Formula & Symmetry & Case & Method & Remark & Result \\
\hline
orthorhombic LaCrSe$_3$ (lanthanum chromium selenide) & Pnma & (010) surface, 3.9 Å slab & DFT (PBEsol) & - & γ$_{surf}$ 0.6 J/m² \\
monoclinic Zn$_4$SnGeO$_8$ & C2/m & neutral antisite germanium on the zinc sublattice (Ge$_\text{Zn}$) (4-fold site), calculated in a cell of 28 atoms & DD-RSH-CAM & doubtful & calculated largest energy gap near the Fermi level 1.883 eV \\